{"formula": "amorphous In-Ga-O with In:Ga = 2:1", "case": "In atom (bonded to 6 O; 2.71 Å from the defect) at interstitial H (charge -1; as a hydroxyl; nearest metals Ga at 2.4 Å, In at 2.5 Å, In at 2.7 Å, In at 2.9 Å and In at 3.0 Å)", "xc": "LAK on r2SCAN geometries", "remark": "such values missed their lab check, which had only other elements; a learned potential made the glass; the structure isn't a minimum in HSE06; it may ionize in a larger cell; metals trap two of the electrons, and in HSE06 such forms are almost never as stable as charge +1", "¹¹⁵In C_Q [MHz]": 341}
{"formula": "amorphous InGaZnO_x (In/Ga/Zn molar ratio 3/1/1)", "case": "In atom (bonded to 6 O at 2.04 to 2.53 Å), defect-free, quenched sample 7", "xc": "LAK on r2SCAN geometries", "remark": "such values missed their lab check, which had only other elements; a learned potential made the glass", "¹¹⁵In C_Q [MHz]": -343}
{"formula": "amorphous InGaZnO_x (In/Ga/Zn molar ratio 3/2/1)", "case": "In atom (bonded to 5 O and 1 H; to 6 O without the defect; 2.31 Å from the defect) at an O vacancy holding one H (charge +1; as H on metal; the missing O was bonded to 4 In; nearest metals In at 2.0 Å, In at 2.2 Å, In at 2.2 Å, In at 2.3 Å and Ga at 3.3 Å)", "xc": "HSE06 on r2SCAN geometries", "remark": "such values missed their lab check, which had only other elements; a learned potential made the glass", "¹¹⁵In C_Q [MHz]": -209}
{"formula": "amorphous In-Zn oxide (In:Zn = 5:1)", "case": "In atom (bonded to 6 O; 2.81 Å from the defect) at interstitial H (charge +1; as a hydroxyl; nearest metals In at 2.4 Å, In at 2.6 Å, Zn at 2.8 Å, In at 2.8 Å and In at 2.8 Å)", "xc": "HSE06 on r2SCAN geometries", "remark": "such values missed their lab check, which had only other elements; a learned potential made the glass", "¹¹⁵In C_Q [MHz]": 174}